Computed values

compound & case & method & remark & ³¹P isotropic hyperfine interaction a_iso [MHz] & ³¹P anisotropic hyperfine coupling constant b (A∥ = a + 2b) [MHz] \\
\hline
ZB indium(III) phosphide & O_P–O_P center, charge +1, spin 1/2, about Cs symmetry, nucleus: P with 4 In at 2.55 to 2.58 Å, 6.14 Å from the atom with the most spin & r2SCAN on HSE06 geometries & this charge is never the stable one; the isotropic part lacks core polarization & 7.81 & 3.57 \\
3C-gallium(III) phosphide & Mg_Ga–Cd_Ga center, charge -1, spin 1/2, about Cs symmetry, nucleus: P with 3 Ga at 2.33 to 2.35 Å and 1 Cd at 2.52 Å, 3.92 Å from the atom with the most spin & PBEsol on HSE06 geometries & the isotropic part lacks core polarization; in a test radical the isotropic part was over 25% off the all-electron value & 51.9 & 42.0 \\